DFT results

the reaction BC* → B* + C* on Al/Ir-terminated IrAl(110)
functional: optB88-vdW//rev-vdW-DF2
remark: the same calculation in rev-vdW-DF2 missed its lab check
E<sub>TS</sub> − E<sub>IS</sub>, with the adsorbed reactant as initial state: 1.35 eV

otherwise H-covered 4H-SiC(0001), reaction SiHCl(g) → SiHCl* (addition to dangling bonds; the Si atom bridges the two sites) at two neighbouring top atoms (bare Si and bare Si), 0.98 nm² cell
functional: r2SCAN+rVV10
remark: not checked against measurements; its electronic state is in doubt
reaction energy relative to the separated reactants: -3.82 eV

the aqueous equilibrium [WO3(OH)]⁻ ⇌ [WO4]²⁻ + H⁺
functional: PBE0-D3(BJ)/SMD//B3LYP-D4 with no outer waters and a literature proton hydration energy
remark: the same calculation in ωB97M-V/SMD missed its lab check; the method's mean absolute error on like measurements is 4.1 log units
pKa value at 25 °C: 10.7

a-HfO<sub>2</sub> with OH coverage of 6.7 nm⁻², surface Hf atom (bonded to 6 O, and to Cl of the adsorbate; 1.4 Å below the adsorbate-free surface's top heavy atom) beside reacted HCl (split into Cl (on Hf) and H (on O)), coverage 0.84 per nm²
functional: PBEsol ΔSCF on r2SCAN+rVV10 geometries
remark: its lab check passed, but had no case like this; one small patch, and a learned potential made the glass; its calibration, in a metal, may not carry over; other products may be lower; less sure for a transition metal in a compound
Hf 4f7/2 XPS binding energy referred to the vacuum level of the surface before adsorption and calibrated to a single measured peak: 21.10 eV

process e⁻ + ZrCl<sub>3</sub>(NCO) → ZrCl<sub>3</sub> + NCO⁻ (dissociative attachment, gas phase)
functional: ωB97M-V//ωB97X-D3(BJ)
remark: not checked against measurements
thermochemical threshold E<sub>th</sub>(0 K): 1.48 eV

gas-phase reaction InH2(SMe) → InH2 + SMe
functional: r2SCAN-D4//PBE0-D3(BJ)
remark: not checked against measurements
bond dissociation enthalpy, ΔH_298: 292.6 kJ/mol

Sn(NMe2)4 adsorbed on bare Ir(111), coverage 0.98 per nm², intact
functional: r2SCAN+rVV10
remark: this method missed its lab check; partly dissociated, with a bond stretched by over 18%; at best metastable, as a reacted form is lower in r2SCAN+rVV10
adsorption energy (negative if bound): -4.53 eV

the gas-phase reaction Cu(dmap)2 + H2 → CuH(dmap) + Hdmap, dmap: 1-dimethylamino-2-propoxo
functional: r2SCAN-D4//PBE0-D3(BJ)
remark: not checked against measurements
reaction enthalpy at 298 K: 130.9 kJ/mol